HISS predicts that an O vacancy with added H near the interface of SiO2 on the polar faces of 4H-SiC (3.1 Å from interface 1 on the amorphous SiO2 side, Si-face (0001) 4H-SiC/SiO2 interface) (remark: one site in one model; one charge is only metastable; the passivant doesn't stay bonded at the defect; the same calculation in HSE06 missed its lab check) has a transition level above valence band of 4H-SiC (+2/+1) of -0.80 eV.